DFT results

Compound; Symmetry; System; Theory; Computed band gap [eV]
Sn₂K₂AsSb; P3m1, trigonal; -1% [11̄00] uniaxial strain; DFT-LDA; 0.23